Calculated properties

LAK on r2SCAN geometries run on amorphous In2O3, In atom (bonded to 6 O; 3.74 Å from the defect) at an O vacancy holding two H (charge +2; as one H on metal and a hydroxyl; the missing O was bonded to 4 In; nearest metals In at 1.9 Å, In at 2.2 Å, In at 2.3 Å, In at 2.5 Å and In at 3.7 Å) (remark: such values missed their lab check, which had only other elements; a learned potential made the glass) finished: ¹¹⁵In quadrupole coupling C_Q (eQV_zz/h) = -133 MHz
ωB97M(2)//PBE0-D3(BJ) run on gas-phase reaction MoOBr4 + SiH4 → Mo(O)HBr3 + SiH3Br (remark: not checked against measurements) finished: reaction enthalpy change, ΔH_rxn (298 K) = -24.3 kJ/mol
r2SCAN+rVV10//rev-vdW-DF2 run on CHNC adsorbed on Ru(0001) (remark: the same calculation in rev-vdW-DF2 missed its lab check) finished: formation energy E_f with respect to gaseous CH4, NH3 and H2 = 3.30 eV
RPBE//rev-vdW-DF2 run on reaction CuCl* → Cu* + Cl* on Al-terminated θ-CuAl2(001) precovered with 15.7 Al per nm², 1.46 nm² cell (remark: the surface itself rearranges; an adsorbed state may be short-lived) finished: transition-state energy relative to the separately adsorbed products = 0.60 eV
rev-vdW-DF2 with HSE06 band edges run on orthorhombic antimony triselenide (No. 62), carbon replacing antimony (C(Sb)), on the 4c site with 5 Se neighbours at a mean 2.84 Å, with the pure elements as reservoirs (remark: not checked against measurements) finished: defect formation enthalpy with the Fermi energy at midgap = 3.57 eV, most stable charge state with the Fermi level at midgap = 1 e
PBE0-D3(BJ) run on gaseous SiF3(OEt) finished: magnitude of the dipole moment = 2.68 D, HOMO eigenvalue = -9.20 eV, calculated HOMO–LUMO gap = 8.88 eV, ZPE = 212.3 kJ/mol, standard entropy S° at 298 K = 377 J/(mol K), strongest IR band position (harmonic) = 1176 1/cm
DD-r2SCAN run on CuAu-I ordered InGaAs2 (P-4m2), Ir on Ga's site, net spin 0 μB at charge +2 and 1 μB at charge +1 finished: mass-weighted displacement ΔQ between charge states +2 and +1 = 2.78 amu^½ Å, largest atom displacement on changing charge state, +2/+1 = 0.11 angstrom
RPBE//rev-vdW-DF2 run on surface reaction RhCl(PF3)_ads → RhCl_ads + PF3_ads on Rh(111) with an I precoverage of 4.0 × 10¹⁴ atoms/cm², 1.01 nm² cell (remark: this method puts whole depositions too far uphill) finished: reaction energy at infinite separation of the adsorbed species = 0.08 eV